Q: What does LAK on r2SCAN geometries give for an O atom (bonded to 2 In and 1 Zn; to 3 In and 1 Zn without the defect; 2.65 Å from the defect) at an O vacancy (charge +2; the missing O was bonded to 2 In and 1 Ga; nearest metals In at 2.2 Å, Ga at 2.3 Å, In at 2.4 Å, In at 3.3 Å and Ga at 3.6 Å) in a-InGaZnO4 (low density, 5.53 g/cc) (remark: such values missed their lab check; a learned potential made the glass)?
A: The quadrupole coupling C_Q of ¹⁷O is 6.35 MHz.